DFT results

Fe3GaSn2 (P6/mmm) was studied in MACE-MPA-0 (machine-learned potential) (remark: not the ground state), where its bulk modulus K equals 106 GPa.